Calculated properties

When Li2MoS4 (space group I-42m) is calculated with r2SCAN+rVV10, the E_form is -0.98 eV/atom.

When ScIn2AlGaN5 (space group Cm) is calculated with PBEsol, the E_form is -0.70 eV/atom.